Simulation summary

| formula | system | theory | remark | V_O filling energy per ½F<sub>2</sub> (charge 0 vacant, +1 occupied, ε<sub>F</sub> at the CBM, negative if energy is released) [eV] | V_O filling energy per ½F<sub>2</sub> (charge +2 vacant, +1 occupied, ε<sub>F</sub> at the CBM, negative if energy is released) [eV] |
|---|---|---|---|---|---|
| substitutional F at the O site in amorphous InGaZnO<sub>4</sub> | O site, original bond lengths Ga–O 1.86 Å, In–O 2.17 Å, Zn–O 2.18 and 2.19 Å | HISS | a learned potential made the glass; not checked against measurements; one site in one model | -4.54 | -5.32 |